{"compound": "YSi9O2", "space_group": "P-3m1", "method": "r2SCAN", "ρ_calc [g/cm³]": 2.83, "E_hull (compound itself excluded from the hull) [meV/atom]": 37, "cohesive energy (E_coh) [eV/atom]": 5.29}
{"compound": "rhombohedral Ba4CoOs2O12", "space_group": "R-3m", "method": "r2SCAN", "ρ_calc [g/cm³]": 7.60, "E_hull (compound itself excluded from the hull) [meV/atom]": -2, "cohesive energy (E_coh) [eV/atom]": 5.44, "DOS(EF) [per eV per atom]": 0.33}
{"compound": "tetragonal CsCuZnTe2", "space_group": "I-4m2", "method": "r2SCAN", "ρ_calc [g/cm³]": 5.71, "cohesive energy (E_coh) [eV/atom]": 2.79}
{"compound": "Pr5W10Si10C3", "space_group": "Cmmm", "method": "r2SCAN", "ρ_calc [g/cm³]": 9.88, "E_hull (compound itself excluded from the hull) [meV/atom]": 27, "DOS(EF) [per eV per atom]": 0.39}
{"compound": "cubic Sc3CuO", "space_group": "Pm-3m", "method": "PBEsol", "ρ_calc [g/cm³]": 4.53, "E_hull (compound itself excluded from the hull) [meV/atom]": 90, "DOS(EF) [per eV per atom]": 0.93}
{"compound": "SmCuO2", "space_group": "R-3m", "method": "r²SCAN+U", "ρ_calc [g/cm³]": 6.18, "E_hull (compound itself excluded from the hull) [meV/atom]": 20}
{"compound": "monoclinic Sb2O5", "space_group": "C2/c", "method": "r2SCAN", "ρ_calc [g/cm³]": 6.63, "E_hull (compound itself excluded from the hull) [meV/atom]": -121, "cohesive energy (E_coh) [eV/atom]": 4.13, "experimental value": "density 6.7 g/cm³, cohesive energy 4.2 eV per atom"}
{"compound": "hexagonal FeAlBP3O12", "space_group": "P-6", "method": "r²SCAN+U", "ρ_calc [g/cm³]": 3.13, "E_hull (compound itself excluded from the hull) [meV/atom]": 9}
{"compound": "LaPtTe", "space_group": "Pnma", "method": "r2SCAN", "ρ_calc [g/cm³]": 9.61, "E_hull (compound itself excluded from the hull) [meV/atom]": 201, "cohesive energy (E_coh) [eV/atom]": 5.26, "DOS(EF) [per eV per atom]": 0.60}
{"compound": "Mn2PdO6", "space_group": "Pnma", "method": "r²SCAN+U", "ρ_calc [g/cm³]": 5.55, "E_hull (compound itself excluded from the hull) [meV/atom]": 21}
{"compound": "wurtzite HgS", "method": "r²SCAN+rVV10", "ρ_calc [g/cm³]": 7.54, "E_hull (compound itself excluded from the hull) [meV/atom]": 44, "cohesive energy (E_coh) [eV/atom]": 2.11, "experimental value": "HgS (phase not stated): cohesive energy 95 kcal/mol, or 2.06 eV per atom; HgS (red, P3121): density 8.09 g/cm³ (298 K)"}
{"compound": "ordered inverse spinel MgGa2O4", "space_group": "P4_122", "method": "r2SCAN", "ρ_calc [g/cm³]": 5.35, "E_hull (compound itself excluded from the hull) [meV/atom]": -53, "cohesive energy (E_coh) [eV/atom]": 5.07, "experimental value": "MgGa2O4 (spinel, Fd-3m): density 5.298 g/cm³ (X-ray density)"}
{"compound": "Zn2TeSe", "space_group": "P-4m2", "method": "r²SCAN+rVV10", "ρ_calc [g/cm³]": 5.56, "E_hull (compound itself excluded from the hull) [meV/atom]": 25, "cohesive energy (E_coh) [eV/atom]": 2.80}
{"compound": "NaLuMg2Cd4Te8", "space_group": "P-3m1", "method": "r²SCAN+rVV10", "ρ_calc [g/cm³]": 5.36, "E_hull (compound itself excluded from the hull) [meV/atom]": 25, "cohesive energy (E_coh) [eV/atom]": 3.03}
{"compound": "orthorhombic K3NaMg2Ge2O8", "space_group": "Pca2_1", "method": "r²SCAN+rVV10", "ρ_calc [g/cm³]": 3.31, "E_hull (compound itself excluded from the hull) [meV/atom]": 4, "cohesive energy (E_coh) [eV/atom]": 4.64}
{"compound": "HgBe4TeSe3", "space_group": "Cm", "method": "r2SCAN", "ρ_calc [g/cm³]": 5.49, "cohesive energy (E_coh) [eV/atom]": 3.49}